Calculated properties

| formula | space group | system | theory | minimum Si–C interatomic distance in charge state 0 [Å] | magnitude of the Si displacement from its lattice site for defect charge 0 [Å] |
|---|---|---|---|---|---|
| C | Fd-3m | point defect Si_C | HSE06 | 1.73 | 0.00 |